{"formula": "MgCdZn2Se4", "sg": "I-42m", "xc": "ensemble Monte Carlo (on r2SCAN's valleys corrected by HSE06)", "electron v_avg from x = 0 to 50 nm under an applied field of 100 kV/cm [10⁷ cm/s]": 2.92, "electron drift velocity v_d at E = 100 kV/cm [10⁷ cm/s]": 1.08}
{"formula": "AgZnGaSe3", "sg": "Cm", "xc": "ensemble Monte Carlo (on r2SCAN's valleys corrected by HSE06)", "electron v_avg from x = 0 to 50 nm under an applied field of 100 kV/cm [10⁷ cm/s]": 4.05, "electron drift velocity v_d at E = 100 kV/cm [10⁷ cm/s]": 0.94}
{"formula": "tetragonal CdMg2Te5Zn2", "sg": "I-4m2", "xc": "ensemble Monte Carlo (on r2SCAN's valleys corrected by HSE06)", "electron v_avg from x = 0 to 50 nm under an applied field of 100 kV/cm [10⁷ cm/s]": 2.96, "electron drift velocity v_d at E = 100 kV/cm [10⁷ cm/s]": 0.74}
{"formula": "orthorhombic Ga2GeN4Zn", "sg": "Pmn21", "case": "bands: hse06, direction: fastest, kelvin: 300, field: 100, length: 50", "xc": "ensemble Monte Carlo (on r2SCAN's valleys corrected by HSE06)", "electron v_avg from x = 0 to 50 nm under an applied field of 100 kV/cm [10⁷ cm/s]": 2.25, "electron drift mobility in the field direction from Monte Carlo simulation [cm²/(V s)]": 1600}
{"formula": "monoclinic Ag2CdGeSSe3", "sg": "Cm", "case": "bands: hse06, direction: fastest, kelvin: 300, field: 100, length: 50, height: 0.49", "xc": "ensemble Monte Carlo (on r2SCAN's valleys corrected by HSE06, with an input set by hand)", "remark": "with an input chosen by hand, with imaginary phonons left out", "electron v_avg from x = 0 to 50 nm under an applied field of 100 kV/cm [10⁷ cm/s]": 3.31, "electron drift mobility in the field direction from Monte Carlo simulation [cm²/(V s)]": 1400}
{"formula": "tetragonal AgGaMg2S4", "sg": "I-42m", "case": "bands: hse06, direction: fastest, kelvin: 300, field: 100, length: 50, mass: 0.26", "xc": "ensemble Monte Carlo (on r2SCAN's valleys corrected by HSE06, with an input set by hand)", "remark": "with an input chosen by hand", "electron v_avg from x = 0 to 50 nm under an applied field of 100 kV/cm [10⁷ cm/s]": 1.36, "electron drift mobility in the field direction from Monte Carlo simulation [cm²/(V s)]": 290}
{"formula": "γ-InSe", "sg": "R3m", "xc": "ensemble Monte Carlo (on r2SCAN's valleys corrected by HSE06)", "electron v_avg from x = 0 to 50 nm under an applied field of 100 kV/cm [10⁷ cm/s]": 3.51, "electron drift velocity v_d at E = 100 kV/cm [10⁷ cm/s]": 0.47}
{"formula": "orthorhombic Cd2MgSe3", "sg": "Imm2", "xc": "ensemble Monte Carlo (on r2SCAN's valleys corrected by HSE06)", "electron v_avg from x = 0 to 50 nm under an applied field of 100 kV/cm [10⁷ cm/s]": 2.89, "electron drift velocity v_d at E = 100 kV/cm [10⁷ cm/s]": 1.06}
{"formula": "KLi2As", "sg": "Pmmn", "xc": "ensemble Monte Carlo (on r2SCAN's valleys corrected by HSE06)", "electron v_avg from x = 0 to 50 nm under an applied field of 100 kV/cm [10⁷ cm/s]": 1.39, "electron drift velocity v_d at E = 100 kV/cm [10⁷ cm/s]": 1.22}
{"formula": "trigonal As2CaCd2", "sg": "P-3m1", "xc": "ensemble Monte Carlo (on r2SCAN's valleys corrected by HSE06)", "electron v_avg from x = 0 to 50 nm under an applied field of 100 kV/cm [10⁷ cm/s]": 4.23, "electron drift velocity v_d at E = 100 kV/cm [10⁷ cm/s]": 0.73}
{"formula": "tetragonal ClO2SbSn", "sg": "I4mm", "xc": "ensemble Monte Carlo (on r2SCAN's valleys corrected by HSE06)", "electron v_avg from x = 0 to 50 nm under an applied field of 100 kV/cm [10⁷ cm/s]": 0.81, "electron drift velocity v_d at E = 100 kV/cm [10⁷ cm/s]": 0.84}
{"formula": "CdAlSbTe", "sg": "R3m", "xc": "ensemble Monte Carlo (on r2SCAN's valleys corrected by HSE06)", "electron v_avg from x = 0 to 50 nm under an applied field of 100 kV/cm [10⁷ cm/s]": 3.39, "electron drift velocity v_d at E = 100 kV/cm [10⁷ cm/s]": 0.76}
{"formula": "tetragonal As4CdGe2Mg", "sg": "I-4", "xc": "ensemble Monte Carlo (on r2SCAN's valleys corrected by HSE06)", "electron v_avg from x = 0 to 50 nm under an applied field of 100 kV/cm [10⁷ cm/s]": 4.95, "electron drift velocity v_d at E = 100 kV/cm [10⁷ cm/s]": 0.56}
{"formula": "monoclinic Cu2S2Se2SiZn", "sg": "C2", "case": "bands: hse06, direction: fastest, kelvin: 300, field: 100, length: 50", "xc": "ensemble Monte Carlo (on r2SCAN's valleys corrected by HSE06)", "electron v_avg from x = 0 to 50 nm under an applied field of 100 kV/cm [10⁷ cm/s]": 2.49, "electron drift mobility in the field direction from Monte Carlo simulation [cm²/(V s)]": 750}